formula & space group & functional & formation energy [eV per atom] \\
\hline
NbPd4Pt4 & I4/mmm & r²SCAN & -0.4 \\